DFT results

When the Sn_Ga–C_O center in monoclinic Ga2O3 (charge -1, on the O site with 4 Ga at 1.87 to 2.07 Å and the Ga site with 6 O at 1.94 to 2.07 Å, atom: Ga with 1 C at 1.93 Å and 5 O at 1.93 to 2.43 Å, 1.9 Å from the defect) is calculated with r2SCAN, the Bader charge of Ga (ground state) is 1.77 e and the change in the Bader charge of Ga (from the perfect crystal) is -0.23 e. We ran r2SCAN on Ga migration by the interstitial mechanism in Mo2N (space group I41/amd) and found that its Bader charge of Ga (at the transition state) is -0.17 e, its magnetic moment of Ga (at the transition state) is 0 μB, its relaxation volume (at the transition state) is 21.4 Å³, its shortest Ga-Mo distance (at the transition state) is 2.23 Å and its shortest Ga-N distance (at the transition state) is 2.70 Å. We ran r2SCAN on Mg on Ga's site next to O on P's site in zinc-blende GaP (space group F-43m) (charge 0) and found that its Bader charge of Ga (mean over 3 atoms 2.6 Å from the defect's centre) is 0.94 e, its Bader charge of P (mean over 3 atoms 3.2 Å from the defect's centre) is -1.02 e, its Bader charge of P (mean over 5 atoms 3.9 Å from the defect's centre) is -0.81 e, its Bader charge of Ga (mean over 2 atoms 4.1 Å from the defect's centre) is 0.79 e and its Bader charge of P (mean over 3 atoms 4.5 Å from the defect's centre) is -0.80 e.